Computed values

the Si3H8* → SiH3SiH2* + SiH3* step on Si-terminated C54 TiSi2(111) at an F pre-coverage of 15.4 nm⁻² (surface cell area 1.36 nm²) was studied in optB88-vdW//rev-vdW-DF2 (remark: the same calculation in rev-vdW-DF2 missed its lab check on clean surfaces' barriers; the layer has a lower arrangement that the search missed; the surface itself rearranges; counts from the reactant's rearranged layer; the top may be too high, as its layer is in a higher form than the reactant's; may include a further rebuilding of the surface; only an estimate, as no saddle converged; it binds differently on the clean surface), where its transition-state energy relative to that on the clean surface, both referenced to the gas phase equals 2.90 eV.
Within optB88-vdW//rev-vdW-DF2, the dissociation of adsorbed (CH3)3CNH2 into CH3C(CH2)(CH3)NH2* and H* on Ru(0001) bearing 1.3 1,5-cyclooctadiene per nm² (1.59 nm² cell, cod: 1,5-cyclooctadiene) (remark: the same calculation in rev-vdW-DF2 missed its lab check on clean surfaces' barriers; the clean surface's cell may differ in width) is found to have a transition-state energy relative to that on the clean surface, both referenced to the gas phase of 0.35 eV.
IrH(CO)4* → Ir(CO)4* + H* on Ir(111) already carrying 7.8 × 10¹⁴ O adatoms/cm² (surface cell area 1.03 nm²) was studied in optB88-vdW//rev-vdW-DF2 (remark: the same calculation in rev-vdW-DF2 missed its lab check on clean surfaces' barriers; the layer rearranges into a higher form than its reference, and a lower one may exist; the clean surface's value is doubtful), where its transition-state energy relative to that on the clean surface, both referenced to the gas phase equals 2.16 eV.
CH3CH2OH(ads) → CH2CH2OH(ads) + H(ads) on Me-amd-precovered (2.5 nm⁻²) Rh(111) (1.57 nm² cell, Me-amd: N,N'-dimethylacetamidinate) was studied in optB88-vdW//rev-vdW-DF2 (remark: the same calculation in rev-vdW-DF2 missed its lab check on clean surfaces' barriers; it binds differently on the clean surface; the clean surface's cell may differ in width), where its transition-state energy relative to that on the clean surface, both referenced to the gas phase equals 0.08 eV.
the splitting of surface-bound HCOOH into surface-bound CHOH and O on the molybdenum (110) surface already carrying 2.3 ethylcyclopentadienyl ligands per square nanometer (surface cell area 1.75 nm²) was studied in r2SCAN+rVV10//rev-vdW-DF2 (remark: the same calculation in rev-vdW-DF2 missed its lab check on clean surfaces' barriers; the clean surface's cell may differ in width), where its transition-state energy relative to that on the clean surface, both referenced to the gas phase equals 0.54 eV.
the reaction Co(iPr-amd)2* + H* → Co(iPr-amd)* + HiPr-amd* on Co/Si-terminated CoSi(100) precovered with 10.2 H per nm² (1.56 nm² cell, HiPr-amd: N,N'-diisopropylacetamidine, iPr-amd: N,N'-diisopropylacetamidinate) was studied in rev-vdW-DF2 (remark: this method missed its lab check on clean surfaces' barriers; the barrier may be far too high, as the path may not begin at the reactant's lowest pose; close to its periodic image, so may depend on the cell's size; the clean surface was searched harder than the layer; the clean surface's cell may differ in width; it binds differently on the clean surface), where its transition-state energy relative to that on the clean surface, both referenced to the gas phase equals 2.53 eV.
Within rev-vdW-DF2, the reaction Co(Me-amd)2* → Co(CH3NC(CH2)NCH3)(Me-amd)* + H* on Si-terminated CoSi2(111) precovered with 8.1 Cl per nm² (1.49 nm² cell, Me-amd: N,N'-dimethylacetamidinate) (remark: this method missed its lab check on clean surfaces' barriers; the surface itself rearranges; the clean surface was searched harder than the layer; it binds differently on the clean surface) is found to have a transition-state energy relative to that on the clean surface, both referenced to the gas phase of 4.18 eV.
Within optB88-vdW//rev-vdW-DF2, Br elimination from adsorbed TaBr5 to adsorbed TaBr4 on Si-terminated TaSi2(10-12) already carrying 6.5 Br/nm² (surface cell area 1.53 nm²) (remark: the same calculation in rev-vdW-DF2 missed its lab check on clean surfaces' barriers; the clean surface was searched harder than the layer; only an estimate, as no saddle converged; it binds differently on the clean surface) is found to have a transition-state energy relative to that on the clean surface, both referenced to the gas phase of 2.64 eV.